Crystal & Case & Method & Remark & Segregation energy at the most stable site, relative to a substitutional site in bulk NiAl (negative = favorable segregation) [eV] \\
\hline
substitutional Mo on the Al site at the Σ3 (112)[1-10] symmetric tilt grain boundary of CsCl-type NiAl & Γ = 1/0.80 atoms/nm² & RPBE & not checked against measurements & -0.22 \\